Simulation summary

r2SCAN+rVV10 run on PdBiSb (F-43m) finished: partial DOS of Pd 4d states at E_F per eV and Pd atom = 0.15, partial DOS of Bi 6s states at E_F per eV and Bi atom = 0.025, partial DOS of Bi 6p states at E_F per eV and Bi atom = 0.31, partial DOS of Sb 5s states at E_F per eV and Sb atom = 0.098, partial DOS of Sb 5p states at E_F per eV and Sb atom = 0.19
r2SCAN run on HfPd12Sn3 (P4/mmm) finished: partial DOS of Hf 5d states at E_F per eV and Hf atom = 0.23, partial DOS of Pd 4d states at E_F per eV and Pd atom = 0.10, partial DOS of Sn 5s states at E_F per eV and Sn atom = 0.049, partial DOS of Sn 5p states at E_F per eV and Sn atom = 0.29
r2SCAN run on Pt5Au3 (Cmmm) finished: partial DOS of Pt 5d states at E_F per eV and Pt atom = 1.13, partial DOS of Au 5d states at E_F per eV and Au atom = 0.24
r2SCAN run on MgPt2AuO6 (Cmmm) finished: partial DOS of Pt 5d states at E_F per eV and Pt atom = 0.52, partial DOS of Au 5d states at E_F per eV and Au atom = 0.19, partial DOS of O 2p states at E_F per eV and O atom = 0.12